DFT results

Within r2SCAN+D3(BJ), rhombohedral Sb2Te3 (R-3m) (+1.2% shear strain between [11-20] and [1-100]) is found to have a calculated smallest direct gap of 0.254 eV.